First-principles data

GeAsS3 (space group C2/m, #12) / HSE06 hybrid DFT / theoretical Eg: 2.27 eV